First-principles data

Ca6Tc2N6H (R-3) | r²SCAN | Tc–N nearest-neighbor distance: 1.90 Å | Ca–N nearest-neighbor distance: 2.40 Å | Ca–H nearest-neighbor distance: 2.67 Å
intermetallic Cu4AuZn (P21/m) | r²SCAN | Cu–Zn nearest-neighbor distance: 2.51 Å | shortest Cu–Cu distance: 2.53 Å | Cu–Au nearest-neighbor distance: 2.63 Å
LiCrGeO4 (Imma) | r2SCAN+U | Ge–O nearest-neighbor distance: 1.88 Å | Li–O nearest-neighbor distance: 1.93 Å | Cr–O nearest-neighbor distance: 1.99 Å
Cs2TcBr5Cl (I4mm) | r2SCAN+rVV10 | Tc–Cl nearest-neighbor distance: 2.37 Å | Tc–Br nearest-neighbor distance: 2.52 Å | Cs–Br nearest-neighbor distance: 3.73 Å
TiW6Cr (P4/mmm) | r²SCAN | W–Cr nearest-neighbor distance: 2.69 Å | shortest W–W distance: 2.69 Å | Ti–W nearest-neighbor distance: 2.73 Å
barium copper antimonide Ba2CuSb2 (C2/m) | r2SCAN+rVV10 | Cu–Sb nearest-neighbor distance: 2.57 Å | Ba–Sb nearest-neighbor distance: 3.50 Å
gold iridium sulfide AuIrS2 (P63/mmc) | r²SCAN | Au–S nearest-neighbor distance: 2.30 Å | Ir–S nearest-neighbor distance: 2.37 Å
intermetallic TiPdAuGa (F-43m) | r²SCAN | Pd–Ga nearest-neighbor distance: 2.73 Å | Ti–Au nearest-neighbor distance: 2.73 Å | Ti–Pd nearest-neighbor distance: 2.73 Å
scandium nickel boride ScNi12B6 (R-3m) | r²SCAN | Ni–B nearest-neighbor distance: 2.02 Å | Sc–Ni nearest-neighbor distance: 2.98 Å
DyReB4 (Pbam) | r²SCAN | shortest B–B distance: 1.74 Å | Re–B nearest-neighbor distance: 2.32 Å | Dy–B nearest-neighbor distance: 2.66 Å
YBO3 (Cmcm) | r²SCAN | B–O nearest-neighbor distance: 1.36 Å | Y–O nearest-neighbor distance: 2.28 Å
calcium lanthanum nickel boride CaLaNi8B2 (P6/mmm) | r²SCAN | Ni–B nearest-neighbor distance: 2.01 Å | shortest Ni–Ni distance: 2.50 Å | Ca–Ni nearest-neighbor distance: 2.87 Å | La–Ni nearest-neighbor distance: 2.90 Å
barium calcium molybdenum nitride Ba3Ca3Mo2N8 (P212121) | r²SCAN | Mo–N nearest-neighbor distance: 1.85 Å | Ca–N nearest-neighbor distance: 2.37 Å | Ba–N nearest-neighbor distance: 2.65 Å
intermetallic Zr6CrSn2 (P-62m) | r²SCAN | Zr–Cr nearest-neighbor distance: 2.70 Å | Zr–Sn nearest-neighbor distance: 3.02 Å
cesium rubidium hafnium bromide CsRb2HfBr8 (P2/m) | r2SCAN+rVV10 | Hf–Br nearest-neighbor distance: 2.60 Å | shortest Br–Br distance: 2.94 Å | Rb–Br nearest-neighbor distance: 3.31 Å | Cs–Br nearest-neighbor distance: 3.85 Å
vanadium iron cobalt phosphide V2FeCoP2 (Pmc21) | r²SCAN | Fe–P nearest-neighbor distance: 2.19 Å | Co–P nearest-neighbor distance: 2.20 Å | V–P nearest-neighbor distance: 2.41 Å